Calculated properties

Cu8 Ni4 Sr1 (I4/mmm) | r2SCAN meta-GGA | ΔEf: 0.01 eV/atom
C₁₆H₁₆N₂OS (P1̄) | r2SCAN+rVV10 | calculated direct band gap: 2.79 eV
Rh2Pd2SbAs (P4mm) | HSE06 hybrid DFT | calculated E_gap with SO coupling: 0.00 eV
Ba1 Ca1 Ga2 (Cmcm) | r2SCAN meta-GGA | Ba 5d PDOS at EF (states/eV/Ba atom): 0.41 | Ca 3d PDOS at EF (states/eV/Ca atom): 0.16 | Ga 4s PDOS at EF (states/eV/Ga atom): 0.002 | Ga 4p PDOS at EF (states/eV/Ga atom): 0.16
F5 K2 Rb2 (Cmce) | r2SCAN meta-GGA | ħω_p: 0.38 eV | rms Fermi velocity ⟨v_F²⟩^(1/2): 0.26 ×10⁵ m/s | ρ·λ: 93.8 ×10⁻¹⁶ Ω m² | lowest plasma frequency ωp: 0.25 eV | ħω_p (max): 0.48 eV | resistivity–mean free path product along the best axis: 64.9 ×10⁻¹⁶ Ω m²
Ag2 Br6 Rb2 Sr1 (C2/m) | r2SCAN+rVV10 | energy offset between the first and second valence bands: 0.11 eV
SrPt2Au10 (Fmmm) | r2SCAN meta-GGA | ħω_p: 4.56 eV | rms Fermi velocity ⟨v_F²⟩^(1/2): 7.37 ×10⁵ m/s | ρ·λ: 18.4 ×10⁻¹⁶ Ω m² | lowest plasma frequency ωp: 3.89 eV | ħω_p (max): 4.98 eV | resistivity–mean free path product along the best axis: 15.7 ×10⁻¹⁶ Ω m²
Cl6 K2 Li1 Lu1 (Fm3̄m) | r2SCAN+rVV10 | V/N: 25.6 Å³/atom
As4 F13 Rb1 (I4̄) | r2SCAN meta-GGA | fluorine 2p occupation number per atom: 5.6 | occupied F 2p band centre relative to the VBM: -3.19 eV
Al3 Ir1 (P6₃/mmc) | r2SCAN meta-GGA | avg. Bader charge (Ir): -5.81 e | avg. Bader charge (Al): 1.94 e
Cl9 Cs3 Mg2 Pu1 (P3̄m1) | r2SCAN+rVV10 | on-site magnetic moment m_Pu: 5.41 Bohr magnetons
Al1 Pt7 Sn2 (I4/mmm) | r2SCAN meta-GGA | real permittivity ε′ at 633 nm: -4.3 | absorptive part ε2 of the complex permittivity for 633 nm light: 22
Al5 Ba6 N1 (R3̄c) | r2SCAN meta-GGA | barium 5p occupation number per atom: 6.0 | occupied Ba 5p band centre relative to EF: -14.09 eV | aluminum 3p occupation number per atom: 2.7 | occupied Al 3p band centre relative to EF: -1.75 eV | nitrogen 2p occupation number per atom: 4.7 | occupied N 2p band centre relative to EF: -2.02 eV
PtGe (C2/m) | r2SCAN meta-GGA | mean imaginary dielectric constant ε₂ due to interband transitions at wavelengths of 800 to 2500 nm: 26
CsCaDyCl6 (P312) | r2SCAN+rVV10 | mh* (ab plane): 6.8 mₑ | effective hole mass along the crystallographic c axis: 8.2 mₑ
La4 N2 P1 Sb2 (C2/m) | r2SCAN+rVV10 | reflectivity at 450 nm: 31 % | reflectivity at 550 nm: 28 % | reflectivity at 633 nm: 25 % | reflectivity at 650 nm: 25 %